First-principles data

## Sc$_{2}$RhIn [P4/mmm, tetragonal]
DFT-r2SCAN results
interband part of Im ε(ω) at a photon energy of 3 eV: 9.9
interband part of Im ε(ω) at a photon energy of 5 eV: 12

## Sr2SnAs2 [P4/mbm]
r2SCAN+rVV10 results
interband part of Im ε(ω) at a photon energy of 3 eV: 9.0
interband part of Im ε(ω) at a photon energy of 5 eV: 6.1

## HfFePt$_{2}$ [I4/mmm, tetragonal]
DFT-r2SCAN results
interband part of Im ε(ω) at a photon energy of 3 eV: 17
interband part of Im ε(ω) at a photon energy of 5 eV: 11

## Sr$_{5}$LaSe$_{6}$ [C2/m, monoclinic]
r2SCAN+rVV10 results
interband part of Im ε(ω) at a photon energy of 3 eV: 0.09
interband part of Im ε(ω) at a photon energy of 5 eV: 5.4

## Hf4IrSi [P4/mcc]
DFT-r2SCAN results
interband part of Im ε(ω) at a photon energy of 3 eV: 11
interband part of Im ε(ω) at a photon energy of 5 eV: 9.4

## AgNi$_{4}$Se$_{8}$ [F$\bar{4}$3m, cubic]
DFT-r2SCAN results
interband part of Im ε(ω) at a photon energy of 0.5 eV: 14
interband part of Im ε(ω) at a photon energy of 0.75 eV: 32
interband part of Im ε(ω) at a photon energy of 1 eV: 30
interband part of Im ε(ω) at a photon energy of 1.25 eV: 33
interband part of Im ε(ω) at a photon energy of 1.5 eV: 21
interband part of Im ε(ω) at a photon energy of 2 eV: 13

## YScPt2 [Amm2]
DFT-r2SCAN results
interband part of Im ε(ω) at a photon energy of 3 eV: 13
interband part of Im ε(ω) at a photon energy of 5 eV: 8.3

## Na3Sr(O2)4 [Fmmm]
DFT-r2SCAN results
interband part of Im ε(ω) at a photon energy of 3 eV: 0.00
interband part of Im ε(ω) at a photon energy of 5 eV: 1.2

## PtZn$_{3}$ [Pmmn, orthorhombic]
DFT-r2SCAN results
interband part of Im ε(ω) at a photon energy of 3 eV: 12
interband part of Im ε(ω) at a photon energy of 5 eV: 7.0

## InTi$_{4}$Se$_{8}$ [R$\bar{3}$m, rhombohedral]
r2SCAN+rVV10 results
interband part of Im ε(ω) at a photon energy of 0.5 eV: 16
interband part of Im ε(ω) at a photon energy of 0.75 eV: 22
interband part of Im ε(ω) at a photon energy of 1 eV: 18
interband part of Im ε(ω) at a photon energy of 1.25 eV: 15
interband part of Im ε(ω) at a photon energy of 1.5 eV: 14
interband part of Im ε(ω) at a photon energy of 2 eV: 8.7

## ZrTaZn$_{4}$ [F$\bar{4}$3m, cubic]
DFT-r2SCAN results
interband part of Im ε(ω) at a photon energy of 3 eV: 13
interband part of Im ε(ω) at a photon energy of 5 eV: 9.4

## Zr2Fe3Ni [P63/mmc]
DFT-r2SCAN results
interband part of Im ε(ω) at a photon energy of 3 eV: 18
interband part of Im ε(ω) at a photon energy of 5 eV: 9.4

## LiSn [P2/m]
DFT-r2SCAN results
interband part of Im ε(ω) at a photon energy of 3 eV: 6.8
interband part of Im ε(ω) at a photon energy of 5 eV: 5.8

## Sr$_{2}$Rh$_{4}$Sn$_{3}$ [Cmce, orthorhombic]
DFT-r2SCAN results
interband part of Im ε(ω) at a photon energy of 0.5 eV: 73
interband part of Im ε(ω) at a photon energy of 0.75 eV: 58
interband part of Im ε(ω) at a photon energy of 1 eV: 43
interband part of Im ε(ω) at a photon energy of 1.25 eV: 29
interband part of Im ε(ω) at a photon energy of 1.5 eV: 23
interband part of Im ε(ω) at a photon energy of 2 eV: 16

## La$_{2}$Zn$_{4}$Ga$_{3}$Sn [P$\bar{4}$m2, tetragonal]
DFT-r2SCAN results
interband part of Im ε(ω) at a photon energy of 3 eV: 19
interband part of Im ε(ω) at a photon energy of 5 eV: 7.5

## La$_{5}$Ir$_{3}$In$_{2}$ [I2$_{1}$3, cubic]
DFT-r2SCAN results
interband part of Im ε(ω) at a photon energy of 3 eV: 17
interband part of Im ε(ω) at a photon energy of 5 eV: 10

## PdAuIn2 [P-3m1]
DFT-r2SCAN results
interband part of Im ε(ω) at a photon energy of 3 eV: 9.2
interband part of Im ε(ω) at a photon energy of 5 eV: 4.4

## RhPt [R$\bar{3}$m, rhombohedral]
DFT-r2SCAN results
interband part of Im ε(ω) at a photon energy of 3 eV: 12
interband part of Im ε(ω) at a photon energy of 5 eV: 3.9

## Hf$_{2}$Pd$_{4}$ZnAl [P$\bar{3}$m1, trigonal]
DFT-r2SCAN results
interband part of Im ε(ω) at a photon energy of 0.5 eV: 61
interband part of Im ε(ω) at a photon energy of 0.75 eV: 39
interband part of Im ε(ω) at a photon energy of 1 eV: 26
interband part of Im ε(ω) at a photon energy of 1.25 eV: 15
interband part of Im ε(ω) at a photon energy of 1.5 eV: 13
interband part of Im ε(ω) at a photon energy of 2 eV: 6.8

## Ni$_{3}$Pd$_{2}$Ga$_{8}$ [Cmmm, orthorhombic]
DFT-r2SCAN results
interband part of Im ε(ω) at a photon energy of 0.5 eV: 106
interband part of Im ε(ω) at a photon energy of 0.75 eV: 51
interband part of Im ε(ω) at a photon energy of 1 eV: 28
interband part of Im ε(ω) at a photon energy of 1.25 eV: 18
interband part of Im ε(ω) at a photon energy of 1.5 eV: 15
interband part of Im ε(ω) at a photon energy of 2 eV: 11

## ZrPtAg [I4mm]
DFT-r2SCAN results
interband part of Im ε(ω) at a photon energy of 0.5 eV: 0.03
interband part of Im ε(ω) at a photon energy of 0.75 eV: 1.1
interband part of Im ε(ω) at a photon energy of 1 eV: 8.4
interband part of Im ε(ω) at a photon energy of 1.25 eV: 15
interband part of Im ε(ω) at a photon energy of 1.5 eV: 21
interband part of Im ε(ω) at a photon energy of 2 eV: 20

## Sc$_{4}$SiTeSe$_{2}$ [P2/m, monoclinic]
DFT-r2SCAN results
interband part of Im ε(ω) at a photon energy of 0.5 eV: 10
interband part of Im ε(ω) at a photon energy of 0.75 eV: 4.4
interband part of Im ε(ω) at a photon energy of 1 eV: 6.9
interband part of Im ε(ω) at a photon energy of 1.25 eV: 11
interband part of Im ε(ω) at a photon energy of 1.5 eV: 10
interband part of Im ε(ω) at a photon energy of 2 eV: 11

## Tm$_{2}$Ni$_{3}$Si$_{5}$ [Ibam, orthorhombic]
DFT-r2SCAN results
interband part of Im ε(ω) at a photon energy of 0.5 eV: 61
interband part of Im ε(ω) at a photon energy of 0.75 eV: 46
interband part of Im ε(ω) at a photon energy of 1 eV: 36
interband part of Im ε(ω) at a photon energy of 1.25 eV: 27
interband part of Im ε(ω) at a photon energy of 1.5 eV: 21
interband part of Im ε(ω) at a photon energy of 2 eV: 17

## Ru$_{3}$Rh$_{3}$Pt [P6$_{3}$/m, hexagonal]
DFT-r2SCAN results
interband part of Im ε(ω) at a photon energy of 3 eV: 28
interband part of Im ε(ω) at a photon energy of 5 eV: 5.9

## FrNbTe3 [P63mc]
r2SCAN+rVV10 results
interband part of Im ε(ω) at a photon energy of 0.5 eV: 5.7
interband part of Im ε(ω) at a photon energy of 0.75 eV: 7.0
interband part of Im ε(ω) at a photon energy of 1 eV: 15
interband part of Im ε(ω) at a photon energy of 1.25 eV: 20
interband part of Im ε(ω) at a photon energy of 1.5 eV: 11
interband part of Im ε(ω) at a photon energy of 2 eV: 6.2

## LaRuSn3 [I4mm]
DFT-r2SCAN results
interband part of Im ε(ω) at a photon energy of 0.5 eV: 19
interband part of Im ε(ω) at a photon energy of 0.75 eV: 32
interband part of Im ε(ω) at a photon energy of 1 eV: 21
interband part of Im ε(ω) at a photon energy of 1.25 eV: 28
interband part of Im ε(ω) at a photon energy of 1.5 eV: 33
interband part of Im ε(ω) at a photon energy of 2 eV: 20

## Co$_{2}$VIn [P4/mmm, tetragonal]
DFT-r2SCAN results
interband part of Im ε(ω) at a photon energy of 3 eV: 24
interband part of Im ε(ω) at a photon energy of 5 eV: 10

## Cu2AuZnAl [P21/m]
DFT-r2SCAN results
interband part of Im ε(ω) at a photon energy of 0.5 eV: 92
interband part of Im ε(ω) at a photon energy of 0.75 eV: 60
interband part of Im ε(ω) at a photon energy of 1 eV: 35
interband part of Im ε(ω) at a photon energy of 1.25 eV: 22
interband part of Im ε(ω) at a photon energy of 1.5 eV: 15
interband part of Im ε(ω) at a photon energy of 2 eV: 9.1

## Y$_{6}$BiAs$_{3}$P$_{2}$ [C2/m, monoclinic]
r2SCAN+rVV10 results
interband part of Im ε(ω) at a photon energy of 0.5 eV: 4.7
interband part of Im ε(ω) at a photon energy of 0.75 eV: 2.4
interband part of Im ε(ω) at a photon energy of 1 eV: 7.2
interband part of Im ε(ω) at a photon energy of 1.25 eV: 11
interband part of Im ε(ω) at a photon energy of 1.5 eV: 12
interband part of Im ε(ω) at a photon energy of 2 eV: 10

## LaYAg4 [Cmmm]
DFT-r2SCAN results
interband part of Im ε(ω) at a photon energy of 3 eV: 7.1
interband part of Im ε(ω) at a photon energy of 5 eV: 6.1

## Ba$_{2}$Zn$_{3}$ [Cmcm, orthorhombic]
DFT-r2SCAN results
interband part of Im ε(ω) at a photon energy of 0.5 eV: 72
interband part of Im ε(ω) at a photon energy of 0.75 eV: 55
interband part of Im ε(ω) at a photon energy of 1 eV: 40
interband part of Im ε(ω) at a photon energy of 1.25 eV: 26
interband part of Im ε(ω) at a photon energy of 1.5 eV: 18
interband part of Im ε(ω) at a photon energy of 2 eV: 7.0

## ScTi$_{2}$Ir$_{3}$ [P4/mmm, tetragonal]
DFT-r2SCAN results
interband part of Im ε(ω) at a photon energy of 3 eV: 22
interband part of Im ε(ω) at a photon energy of 5 eV: 13